Calculated properties

Calculations on the reaction In* + 3 F* + 2 Si(CH3)3(OCH3)(g) → In vacancy + InF(OCH3)2(g) + 2 SiF(CH3)3(g) at a top In atom (originally bonded to 6 F) on InF3(01-12) (1.17 nm² cell) with rev-vdW-DF2//r²SCAN+rVV10 (remark: r2SCAN+rVV10 missed its lab check on which materials etch) yield an overall energy of reaction per atom etched of 3.82 eV.

With RPBE, we obtain for interstitial O at the basal ⟨a⟩ edge dislocation in Co (P63/mmc) (Burgers vector 1/3⟨11-20⟩, line along ⟨1-100⟩, glide plane (0001), one defect per 8.7 Å of line) (remark: the same calculation in r2SCAN missed its lab check in other metals) a dislocation binding energy E_b (E_b > 0 means attraction) of 0.67 eV.

Calculations on the short-circuited MoN(0001)/Pca2_1-HfO2(001)/MoN(0001) heterostructure with each electrode terminated by its Mo plane (8 cation layers thick, NiAs-type MoN strained to match the film, abrupt interfaces, single domain, polarization referenced to cubic fluorite) with PBEsol on r²SCAN+rVV10 geometries (remark: the same calculation in HSE06 missed its lab check; the electrode is strained by up to 5.7%) yield a Φ_n (P pointing away from the interface) of 1.47 eV, an electron injection barrier at the electrode to which the polarization points of 1.89 eV, a hole injection barrier at the electrode from which the polarization points away of 2.94 eV and a Φ_p (P pointing toward the interface) of 2.52 eV.

Calculations on the reaction Si-O + H2 → Si-H + H-O of one molecule with one Si-O bond in 7 at.% F-doped silica glass (SiOF) modeled as Si36F8O68 (a single 1.63 Å bond, picked for its low product energy, between the attacked Si (bound to 4 O) and the leaving O (bound to 2 Si, bond angle 123°)) with rev-vdW-DF2 on r²SCAN+rVV10 geometries (remark: not checked against measurements; the glass is a bond-switching model) yield a ΔE(free molecule + empty glass → pre-reaction complex) of 0.02 eV.

With RPBE//r²SCAN+rVV10, we obtain for the reaction Zr* + 4 F* + HNMe2(g) → Zr vacancy + ZrF3(NMe2)(g) + HF(g) at a top Zr atom (originally bonded to already come out onto the surface, 6.4 Å from its site, and has 6 F) on fluorine-terminated m-ZrO2(-111) with a F surface density of 18.0 nm⁻² (surface: rebuilt, cell area: 1.33 nm²) (remark: r2SCAN+rVV10 missed its lab check on which materials etch; the surface has many rebuilt forms, and lower ones may exist; the surface is metastable, as it has a lower form) an overall energy of reaction per atom etched of 2.10 eV.

Calculations on a Zn atom (neighbours O at 1.93, 2.07, 2.10 and 2.20 Å; nearest metal Ga at 2.86 Å; 1.91 Å from the defect) at an O vacancy (charge +1; the missing O was bonded to 2 Ga and 1 Zn; nearest metals Ga at 1.7 Å, Zn at 1.9 Å, Zn at 2.5 Å, Ga at 3.2 Å and Zn at 3.6 Å) in amorphous Ga-Zn mixed oxide with a molar Ga-to-Zn ratio of 1:2 with r2SCAN (remark: not checked against measurements; a learned potential made the glass; the isotropic part lacks core polarization; this form is never the stable one in HSE06) yield an isotropic part of the ⁶⁷Zn hyperfine interaction of 93.0 MHz, a smallest-magnitude principal value of the ⁶⁷Zn hyperfine tensor of 84.0 MHz, a zinc-67 principal hyperfine parameter A of intermediate magnitude of 88.0 MHz and a largest-magnitude principal value of the ⁶⁷Zn hyperfine tensor of 107 MHz.

With optB86b-vdW on r²SCAN geometries, we obtain for Ag diffusing by the vacancy mechanism in tetragonal titanium trialuminide (I4/mmm) (on the Al sublattice, in a pair with one Al vacancy) (remark: the same calculation in r2SCAN missed its lab check) a diffusion activation energy at constant vacancy concentration of 0.78 eV.

With RPBE//rev-vdW-DF2, we obtain for the dissociation step *Mo(CH3)I3 → *MoI3 + *CH3 on the (110) facet of Mo (remark: this method puts whole depositions too far uphill; a bond is so stretched that an adsorbate may be little more than its pieces) a reaction energy with each species adsorbed separately of -0.55 eV.

With ωB97M-V/SMD//B3LYP-D4, we obtain for the aqueous cleavage of the Si-N bond of Si(NHSiH3)(NH2)2-NH2 (a cluster model of silicon nitride) by H3PO4 (3 further explicit waters, etchant at 1 mol/L, associative path) (remark: this method missed its lab check) a Gibbs free energy of association of the separated reactants into the reactant complex at 25 °C of -12.3 kJ mol⁻¹, a G(TS1) − G(separated reactants) for Si–O formation at 25 °C of 7.3 kJ mol⁻¹, a ΔG of the first intermediate (adduct) vs. separated reactants at 25 °C of -13.9 kJ mol⁻¹, a second-intermediate free energy referenced to the free reactants (adduct, 25 °C) of -62.4 kJ mol⁻¹, a TS3 free energy referenced to the free reactants (H transfer, 25 °C) of -47.8 kJ mol⁻¹ and a relative Gibbs energy of intermediate 3 (adduct, 25 °C, separated reactants = 0) of -50.8 kJ mol⁻¹.

With LAK on r²SCAN geometries, we obtain for an O atom (bonded to 1 In, 2 Ga and 1 Zn; 2.13 Å from the defect) at interstitial H (charge -1; as H on metal; nearest metals In at 1.7 Å, In at 2.0 Å, Ga at 2.6 Å, Ga at 2.7 Å and Ga at 3.5 Å) in non-crystalline In–Ga–Zn oxide with [In]:[Ga]:[Zn] = 3:2:1 (remark: such values missed their lab check; a learned potential made the glass; usually not the lowest form at this charge) a ¹⁷O C_Q of -3.36 MHz.

With r²SCAN with a full core hole, we obtain for an O atom (neighbours Ga at 1.85 Å (which has 4 O), Zn at 2.00 Å (4 O), In at 2.11 Å (5 O)) in low-density amorphous InGaZnO4 (4.75 g/cm³) (undefected host, quenched structure no. 1, broadening width 1 eV, energies corrected to reproduce the experimental peak in ZnO) (remark: such values missed their lab check; a learned potential made the glass) a X-ray absorption onset E_onset at the O K edge (0.25 Mb criterion) of 531.47 eV, a centre of gravity of the oxygen K-edge X-ray absorption spectrum over 528–548 eV of 538.41 eV, a photon energy of the 1st of 3 absorption maxima at the oxygen K edge of 533.8 eV, a position of the 2nd of 3 oxygen K-edge absorption peaks of 536.8 eV and an O K-edge XAS peak energy E_peak (3rd of 3) of 538.9 eV.

Calculations on the reaction TiI* + H* → Ti* + HI* on Al-terminated γ-TiAl(110) with harmonic transition-state theory on RPBE//rev-vdW-DF2 (remark: no saddle was found on the path) yield a log10 k_fwd (s⁻¹ per site, unit coverages) at 200 °C of -12.0, a log10 k_fwd (s⁻¹ per site, unit coverages) at 300 °C of -7.3 and a log10 k_fwd (s⁻¹ per site, unit coverages) at 400 °C of -4.1.